First-principles data

F atom loss from gaseous MoH2F4 to form MoH2F3 was studied in ωB97M-V//ωB97X-D3(BJ) (remark: not checked against measurements), where its bond dissociation energy at 0 K equals 3.56 eV.
the gas-phase formation of MoO2ClF and Al(CH3)2F from MoO2F2 and Al(CH3)2Cl via ligand exchange was studied in collision-limit rate theory on ωB97M-V//ωB97X-D3(BJ) (remark: not checked against measurements; no saddle was found, and the real rate may be far lower), where its log10 of an upper bound on the rate constant in cm³ molecule⁻¹ s⁻¹ (100 °C, high-pressure limit) equals -9.5, its log10 of an upper bound on the rate constant in cm³ molecule⁻¹ s⁻¹ (200 °C, high-pressure limit) equals -9.5, its log10 of an upper bound on the rate constant in cm³ molecule⁻¹ s⁻¹ (300 °C, high-pressure limit) equals -9.5 and its log10 of an upper bound on the rate constant in cm³ molecule⁻¹ s⁻¹ (400 °C, high-pressure limit) equals -9.4.
the elementary step SiCH3(ads) + H(ads) → CH4(ads) + Si(ads) on Cu(111) was studied in rev-vdW-DF2 (remark: this method missed its lab check; only an estimate, as no saddle converged), where its activation barrier from the separately adsorbed reactants equals 2.00 eV.
Within r2SCAN-D4//ωB97X-D3(BJ), the gas-phase dissociative electron attachment e⁻ + ScMe2(OH) → ScMe(OH)⁻ + CH3 (remark: not checked against measurements) is found to have a thermochemical threshold energy at 0 K of 2.04 eV.
Within r2SCAN+rVV10, the reaction Hf-O + HF → Hf-F + H-O of one molecule with one Hf-O bond in a-Hf2Si2O5N2 (for one 2.02 Å Hf–O bond chosen for its low-energy transition state, attacked Hf coordinated by 6 O, leaving O by 2 Hf, Hf–O–Hf angle 104°) (remark: this method missed its lab check on reaction energies; a learned potential made the glass; other bonds change too; the search is unsure in glasses with a metal; the molecule falls apart with no barrier; the attacked bond doesn't fully break; includes a lasting rearrangement of the glass) is found to have a reaction energy (from the free gas and the empty glass, negative if favourable) of -2.16 eV.
Within PBE0-D3(BJ) on r2SCAN+rVV10 geometries, the reaction Si-N + HF → Si-F + H-N of one molecule with one Si-N bond in a-Si3N4 (for one representative 1.74 Å Si–N bond, attacked Si coordinated by 4 N, leaving N by 3 Si, at 93° and 145° to the breaking bond) (remark: a learned potential made the glass) is found to have a calculated gap of the cell at Γ (before the molecule comes) of 5.20 eV.
Within r2SCAN+rVV10, SiH(NMe2)3 adsorbed on fluorinated wurtzite ZnO(10-10), with 11.9 F per nm² (molecular adsorption, coverage 0.75 nm⁻²) (remark: the surface is metastable, as it has a lower form; a bond of the surface opens) is found to have a shortest bond from adsorbate N to surface Zn of 2.01 Å, a largest change in Si-N bond length on adsorption of 0.114 Å and a largest change in C-N bond length on adsorption of 0.039 Å.
Within one-shot HSE06 on r2SCAN+rVV10 orbitals and geometries, a free-standing (001) film of 6 cation layers cut from anatase (I41/amd) TiO2 (2×2 cell, with 1 H2O taken up on each face per 57 Å² cell) (remark: not checked against measurements; sensitive to the arrangement of H; one-shot gaps come out too wide in this compound; the k-mesh can miss a band edge) is found to have an electron affinity (mean of both faces) of 3.64 eV and a calculated band gap (counting any surface states) of 4.04 eV.